Computed values

crystal	system	theory	remark	result
GeO2 with an amorphous structure	reaction Ge-O + HF → Ge-F + H-O of one molecule with one Ge-O bond, at one 1.73 Å bond picked for a low transition state, with the attacked Ge bonded to 4 O, and the leaving O to 2 Ge at an angle of 130° to the bond	rev-vdW-DF2 on r2SCAN+rVV10 geometries	not checked against measurements; a learned potential made the glass	energy of the molecule beside the bond before it reacts (relative to the free gas and the empty glass) -0.50 eV
bare monoclinic WO3(001)	ligand transfer O* + SOCl2 → O-SOCl* + Cl*, which hands Cl to a top W atom (originally bonded to 5 O), 1.08 nm² cell	ωB97M-V//r2SCAN+rVV10	not checked against measurements	adsorption energy before reaction (negative if bound) -0.98 eV; reaction energy (from the separated reactants to the product, at the best site found) -1.09 eV
AlN with dual cation substitution by Zn (8.33%) and Hf (8.33%) in the layered-hexagonal (h-BN-type) phase, layers held planar	stress-free, one quasi-random Al40Zn4Hf4N48 cell	r2SCAN+rVV10	-	mean Bader charge of Al 2.52 e; mean Bader charge of Zn 1.15 e; mean Bader charge of Hf 2.35 e; mean Bader charge of N -2.39 e
the gas-phase ligand exchange MoCl4 + SiH2I2 → MoCl3I + SiH2ClI	-	PW6B95-D3(BJ)//ωB97X-D3(BJ)	not checked against measurements	activation enthalpy at 298 K (from separated reactants, triplet path) 49.8 kJ/mol
amorphous InGaZnO4 with a low mass density of 5.53 g cm⁻³	O atom (bonded to 2 In and 1 Ga; 3.19 Å from the defect) at an O vacancy holding one H (charge +1; as H on metal; the missing O was bonded to 2 In, 1 Ga and 1 Zn; nearest metals Ga at 1.8 Å, In at 2.2 Å, In at 2.6 Å, Zn at 3.6 Å and Zn at 3.7 Å)	LAK on r2SCAN geometries	such values missed their lab check; a learned potential made the glass; includes a lasting rearrangement of the glass	quadrupole coupling C_Q of ¹⁷O 3.16 MHz
transition state of the gas-phase oxidative addition Rh(EtCp) + SiH4 → RhH(EtCp)(SiH3)	triplet path, step 2 of 2	ωB97X-D3(BJ)	-	Si-H distance (bond that the reaction breaks) 2.55 Å; Si-H Mayer bond order (bond that the reaction breaks) 0.11; Rh-Si distance (bond that the reaction forms) 2.31 Å; Rh-Si Mayer bond order (bond that the reaction forms) 0.98; Rh-H distance (bond that the reaction forms) 1.61 Å; Rh-H Mayer bond order (bond that the reaction forms) 0.84
the reaction cyclo[CH(O)CH2CH2CHCHCH2CH2CH]* → cyclo[CCH2CH2CH(O)CHCH2CH2CH]* + H* on Rh(111)	-	harmonic transition-state theory on optB88-vdW//rev-vdW-DF2	the same calculation in rev-vdW-DF2 missed its lab check on barriers	log10 of the forward rate constant in s⁻¹ (200 °C) 9.9; log10 of the forward rate constant in s⁻¹ (300 °C) 10.4; log10 of the forward rate constant in s⁻¹ (400 °C) 10.8; log10 of the backward rate constant in s⁻¹ (300 °C, per site at unit coverages) 6.5
hydroxylated wurtzite ZnO(10-10), with 3.0 terminal OH, 3.0 bridging OH and 3.0 H2O per nm²	band of the Zn-O stretch of OH2 bonded to Zn (mixed with the skeletal bend at Zn bonded to four O; 4 modes per cell), 1.3 nm² cell	rev-vdW-DF2	such values missed their lab check in r2SCAN+rVV10	harmonic wavenumber (intensity-weighted mean) 374 cm-1
gas-phase reaction [Cu(NH2)]2 → 2 Cu(NH2)	-	ωB97M-V//PBE0-D3(BJ)	not checked against measurements	dissociation enthalpy at 298 K 240.2 kJ/mol; Gibbs energy of reaction at 298 K and 1 bar 187 kJ/mol; Gibbs energy of reaction at 500 K and 1 bar 151 kJ/mol; Gibbs energy of reaction at 700 K and 1 bar 117 kJ/mol
amorphous In-Ga-O with In:Ga = 1:5	O atom (bonded to 1 In and 2 Ga at 1.81 to 2.32 Å), defect-free, quenched sample 2	HSE06 on r2SCAN geometries	such values missed their lab check; a learned potential made the glass; the sign means little, as η is near 1	quadrupole coupling C_Q of ¹⁷O 4.42 MHz
gas-phase reaction Hf(OH)(OMe)3 → Hf(OMe)3 + OH	-	PBE0-D3(BJ)	not checked against measurements	bond dissociation enthalpy at 298 K 518.7 kJ/mol; reaction entropy at 298 K and 1 bar 157 J/(mol K)
gaseous TaI	name: tantalum monoiodide	r2SCAN-D4//ωB97X-D3(BJ)	not checked against measurements; a ground state's spin is unsure	vertical ionization energy 7.00 eV; adiabatic ionization energy 6.95 eV
F on O's site in amorphous In-Ga-Zn oxide (In:Ga:Zn = 2:3:1)	at an O site originally bonded to Ga at 1.88 Å, Ga at 2.02 Å, Zn at 2.12 Å, In at 2.22 Å	DD-PBE0	a learned potential made the glass; not checked against measurements; one site in one model	reaction energy of filling the O vacancy (negative if favourable) (from ½F2, charge 0 when empty and +1 when filled, Fermi level at the conduction band minimum) -4.26 eV; reaction energy of filling the O vacancy (negative if favourable) (from ½F2, charge +2 when empty and +1 when filled, Fermi level at the conduction band minimum) -4.61 eV
amorphous Si3N4 with 4.3 NH2 and 4.3 NH per nm², carrying the product of N-H* + Ru(EtCp)2 → N-Ru(EtCp)* + EtCpH	H2 adsorbed, 1.16 nm² cell, gas at 10 Pa	transition-state theory on r2SCAN+rVV10	not checked against measurements; one patch of a glass that a learned potential made; the precursor's own reaction is doubtful; the slab has a lower form	log10 of the equilibrium fractional coverage by the intact molecule, ignoring reactions (250 °C) -7.4
amorphous SiO2 film surface with an areal OH density of 4.1/nm²	reaction [C2H3O2]* + MoCl5 → Cl* + [C2H3O2]MoCl4 at a full inhibitor layer of acetic acid (bound by AcOH + OH* → C2H3O2* + H2O; 3.4 per nm²), 1.45 nm² cell, gas at 10 Pa	transition-state theory on HSE06-D3(BJ)//r2SCAN+rVV10	not checked against measurements; one patch of a glass that a learned potential made; the slab has a lower form; with estimated vibrations	Arrhenius activation energy of desorption of the gaseous product (400 °C) 0.85 eV; log10 of the rate constant of desorption of the gaseous product in s⁻¹ (400 °C) 12.1
H-covered Si(001)-2×1 with rebonded SB steps	reaction Si2H6(g) + H* → Si2H5* + H2(g) (exchange with a surface group; the molecule's Si atom gives one of its own H atoms to the leaving group, and takes the surface's) at a surface Si atom that is rebonded to a step, 4.73 nm² cell	transition-state theory on HSE06-D3(BJ)//r2SCAN+rVV10	not checked against measurements	log10 of the rate of crossing the barrier in s⁻¹ (from the gas at 1 Torr, per free site, 400 °C) -8.8; log10 of the rate of crossing the barrier in s⁻¹ (from the gas at 1 Torr, per free site, 600 °C) -5.8; log10 of the rate of crossing the barrier in s⁻¹ (from the gas at 1 Torr, per free site, 800 °C) -4.0; log10 of the rate of crossing the barrier in s⁻¹ (from the gas at 1 Torr, per free site, 1000 °C) -2.6; log10 of the rate constant of crossing the barrier in s⁻¹ (from the adsorbed state, 400 °C) -2.2; log10 of the rate constant of crossing the barrier in s⁻¹ (from the adsorbed state, 600 °C) 1.5